Calculated properties

Crystal; Case; Method; Remark; Result
pristine (100) surface of TiN; "RuO4 adsorbed on a full inhibitor layer of hexafluoroacetylacetone (enol) (bound by Hhfac → C5HO2F6* + ½ H2; 2.8 per nm²), less one molecule per cell,, 1.78 nm² cell"; transition-state theory on r²SCAN+rVV10; "not checked against measurements; its electronic state is in doubt; with estimated vibrations"; "Arrhenius Ea for molecular desorption at 250 °C 7.67 eV; log10(A_des / s⁻¹) for molecular desorption at 250 °C 17.8; log10 of the molecular desorption rate constant in s⁻¹ at 150 °C -73.6; log10 of the molecular desorption rate constant in s⁻¹ at 250 °C -56.1; log10 of the molecular desorption rate constant in s⁻¹ at 350 °C -44.2"
a-HfO2 (6.7 OH/nm²); "reaction O-H* + ZnEt2 → O-ZnEt* + C2H6 (ZnEt2 = diethylzinc) at a full inhibitor layer of butanethiol (bound by BuSH + OH* → C4H9S* + H2O; 3.3 per nm²), 1.19 nm² cell"; HSE06-D3(BJ)//r²SCAN+rVV10; "not checked against measurements; one patch of a glass that a learned potential made"; "ETS relative to the separated reactants -0.21 eV; activation barrier from the adsorbed state 0.46 eV; change in transition-state energy on inhibition, inhibited minus uninhibited, most favourable site on each surface 0.24 eV; ΔE, separated reactants → adsorbed products -1.67 eV; ΔEr for non-interacting reactants going to non-interacting products -1.52 eV"
(101) surface of α-cristobalite SiO2 with 4.9 single Si-OH groups per nm²; reaction O-H* + HfCp(NMe2)3 → O-Hf(C5H5)(NMe2)2* + HNMe2 (HfCp(NMe2)3 = (cyclopentadienyl)tris(dimethylamido)hafnium), 1.63 nm² cell, gas at 10 Pa; transition-state theory on rev-vdW-DF2//r²SCAN+rVV10; "this method missed its lab check on sticking probabilities; a lower path may exist"; "Arrhenius activation energy referenced to the adsorbed state at 250 °C 0.03 eV; log10 of the rate constant from the adsorbed state in s⁻¹ at 250 °C 12.5; base-10 logarithm of the reverse rate coefficient in s⁻¹ at 250 °C 6.4; log10 of the reaction probability at 250 °C 0.0"
clean (110) surface of tungsten; "reaction HfCp(NMe2)3 → Hf(C5H5)(NMe2)2* + NMe2* (HfCp(NMe2)3 = (cyclopentadienyl)tris(dimethylamido)hafnium) at a full inhibitor layer of 1-octanethiol (bound by OctSH → C8H17S* + ½ H2; 6.1 per nm²), less one molecule per cell,, 1.48 nm² cell, gas at 10 Pa"; transition-state theory on rev-vdW-DF2//r²SCAN+rVV10; "not checked against measurements; from a constrained structure, not a true saddle; the final products' energy is unknown; the inhibitors move aside, over an unknown barrier; with estimated vibrations"; "log10 of the net rate per site in s⁻¹ at 150 °C, ignoring competing reactions -110.0; log10 of the net rate per site in s⁻¹ at 250 °C, ignoring competing reactions -90.4; log10 of the net rate per site in s⁻¹ at 350 °C, ignoring competing reactions -77.0"